amorphous SiO2 with a surface OH density of 4.1 nm⁻², band of the N-C stretch of CH3 bonded to N (mixed with the N-C stretch of CH2 bonded to C and N; the higher in wavenumber of 2 such; one mode per cell) at the reacting site before the step (O)2Hf(NEtMe)2* + H2O → (O)2Hf(NEtMe)(OH)* + HNEtMe (earlier: Hf(NEtMe)4 binds at O-H and loses NEtMe as HNEtMe, then the grafted group loses NEtMe as HNEtMe to another O-H), 1.5 nm² supercell / rev-vdW-DF2 (remark: one small patch, and a learned potential made the glass) / average length of the bonds undergoing the stretching vibration: 1.455 angstrom
α-germanium, Mo_{Ge}, at the measured lattice, charge 0, spin 1, about Td symmetry, nucleus: Ge with 3 Ge at 2.45 Å and 1 Mo at 2.49 Å, 2.49 Å from the atom with the most spin, mean of 4 alike / PBEsol on HSE06 geometries (remark: the isotropic part lacks core polarization) / isotropic hyperfine coupling A_iso of the ⁷³Ge nucleus: 12.5 MHz / anisotropic ⁷³Ge hyperfine coupling constant b (A∥ = a + 2b): 0.60 MHz